Simulation summary

gaseous ReI5, name: rhenium pentaiodide
functional: ωB97X-D3(BJ)
smallest rhenium–iodine internuclear separation (central atom to ligand): 2.528 Å
longest center-to-ligand Re–I distance: 2.601 Å
minimum I-Re-I angle: 90 deg
widest angle at rhenium between two Re–I bonds: 180 deg